Computed values

PBEsol predicts that InGaAl2N4 (Pm) (+1.2% biaxial strain in the (010) plane) has a longest N–neighbour distance in the first coordination sphere of 2.170 angstrom and a strain perpendicular to the (010) plane of -0.779 %.
PBE predicts that Fe2GaN3 (Imm2) has a longest N–neighbour distance in the first coordination sphere of 1.996 angstrom.
PBEsol predicts that Ge3Si3N8 (Pm) (uniaxial [100] strain of +0.75%) has a longest N–neighbour distance in the first coordination sphere of 1.853 angstrom and an average lateral strain of -0.214 %.
PBE gives Zn2SnGeN4 (Pc) (+1.5% uniaxial strain along [001]) a longest N–neighbour distance in the first coordination sphere of 2.139 angstrom and an average lateral strain of -0.382 %.